First-principles data

| crystal | symmetry | case | theory | remark | result |
|---|---|---|---|---|---|
| LaGa3Al | I4mm, tetragonal | (100) face, 11.2 Å thick layer | rMS-RPBEl | - | average DOS within approximately ±0.2 eV of the Fermi level 0.338 states/eV per atom |
| MgPt2Zn2Ga2 | R-3m, rhombohedral | (11-20) face, 6.5 Å thick layer | PBEsol | - | average DOS within approximately ±0.2 eV of the Fermi level 0.418 states/eV per atom |
| VCr8 | I4/mmm, tetragonal | (110) face, 12.0 Å thick layer | rMS-RPBEl | - | average DOS within approximately ±0.2 eV of the Fermi level 0.744 states/eV per atom |
| La2PdAs | Cmcm, orthorhombic | (110) face, 8.1 Å thick layer | vdW-DF-cx | - | average DOS within approximately ±0.2 eV of the Fermi level 0.734 states/eV per atom |
| RhPt3 | Pm-3m | (111) surface, 9.0 Å film | v2-sregTM | doubtful | average DOS within approximately ±0.2 eV of the Fermi level 1.986 states/eV per atom |
| Hf4PdCu | P4/mmm, tetragonal | (110) face, 4.5 Å thick layer | r2SCAN | - | average DOS within approximately ±0.2 eV of the Fermi level 1.165 states/eV per atom |
| ReB2-type RuB2 | P63/mmc, hexagonal | (10-10) face, 5.0 Å thick layer | MGGAC | doubtful | average DOS within approximately ±0.2 eV of the Fermi level 0.280 states/eV per atom |
| MgSc2Mn | P4/mmm, tetragonal | - | HSE06 | - | average DOS within approximately ±0.2 eV of the Fermi level 0.677 states/eV per atom; spin polarisation near the Fermi level -38.99 %; largest atomic spin magnetic moment 3.886 μB |
| Co2PtNi3Al6 | - | thin film exposing the (100) face, film thickness ca. 12 Å, Miller indices {102} referred to the underlying tetragonal lattice | PBEsol | - | average DOS within approximately ±0.2 eV of the Fermi level 0.518 states/eV per atom; spin polarisation near the Fermi level 4.65 %; largest atomic spin magnetic moment 0.402 μB |
| Zr | Fm-3m | - | LDA | - | average DOS within approximately ±0.2 eV of the Fermi level 1.536 states/eV per atom; average Fermi velocity 4.783 10⁵ m/s |
| LaNiRuGe2 | I-4m2 | (100) surface, 12.2 Å film | HISS | - | average DOS within approximately ±0.2 eV of the Fermi level 0.260 states/eV per atom |
| Ti2RhC | R-3m, rhombohedral | (11-20) face, 7.4 Å thick layer | PBEsol | - | average DOS within approximately ±0.2 eV of the Fermi level 0.776 states/eV per atom |